First-principles data

| formula | symmetry | method | result |
|---|---|---|---|
| monoclinic AuSbS$_{2}$ | C2/c | r²SCAN+rVV10 | electron effective mass for density of states calculations 0.68 mₑ; CB effective density of states at 300 K 1.4e+19 per cm³; spacing of the two lowest CBs 0.62 eV; hole effective mass 1.0 mₑ; m$_{dh}$* 1.4 mₑ; effective valence band density of states (300 K) 4.1e+19 per cm³ |
| orthorhombic Ta$_{2}$HfP | Cmcm | DFT (r2SCAN) | imaginary dielectric function ε$_{2}$ (interband only) at 3 eV 16; imaginary dielectric function ε$_{2}$ (interband only) at 5 eV 11 |